Formula; Space group; System; Method; Remark; Surface formation energy [J m⁻²]; measured
(331)-oriented PtAg7 surface; Fm-3m; -; r2SCAN; -; 1.16; -
(21-30)-oriented Y3PdAl3Si2 surface; P-62m; -; r2SCAN; -; 1.31; -
CaCd4O5; P-6m2; (10-11) surface; r2SCAN; -; 0.90; -
LaGa2H2; P-3m1; (01-11) surface; r2SCAN; -; 0.68; -
(332)-oriented Ca3Cu4Zn4 surface; I-43m; -; r2SCAN; -; 1.06; -
Sr3Ni4In4; I-43m; (211) surface, no spin; r2SCAN; -; 0.94; -
(0001)-oriented epsilon-InSe surface; P-6m2; -; r2SCAN+rVV10; -; 0.13; -
(11-22)-oriented ScFe3Si2 surface; P6/mmm; -; r2SCAN; -; 2.39; -
(110)-oriented BaSrLuBiO6 surface; F-43m; -; r2SCAN; -; 1.14; -
(001)-oriented LaCoSb2 surface; P4/nmm; -; r2SCAN; -; 0.87; -
zinc-blende BePo; F-43m; (331) surface; r2SCAN+rVV10; may be polar; 0.67; -
CaGeSe2; Pm; (111) surface; r2SCAN; -; 0.40; -
CaPtIn2; Cmcm; (010) surface; r2SCAN; -; 0.82; -
(001)-oriented RbSmSe4 surface; P4/nbm; -; r2SCAN+rVV10; -; 0.44; -
(201)-oriented Bi3SbSe6 surface; P21/m; -; r2SCAN+rVV10; -; 0.35; -
(110)-oriented Tl3In5Se8 surface; P422; -; r2SCAN+rVV10; -; 0.52; -
(331)-oriented Mg3CdS4 surface; P-43m; -; r2SCAN; -; 0.80; -
(311)-oriented CuNi4S8 surface; F-43m; -; r2SCAN; -; 0.55; -
Sb3S4Cl; Cc; (11-2) surface; r2SCAN; -; 0.10; -
(111)-oriented Nb2Ru6B surface; Fm-3m; -; r2SCAN+rVV10; -; 3.23; -
In2GaP3; I-4m2; (101) surface; r2SCAN; may be polar; 1.03; -
(120)-oriented Mg3CdO4 surface; Pmn21; -; r2SCAN; -; 1.32; -
Ta3C2O; C2/m; (310) surface; r2SCAN; -; 1.74; -
ZrO2; C2/m; (110) surface; r2SCAN; -; 0.92; ZrO2 (phase not stated): mean surface energy 0.6 J/m²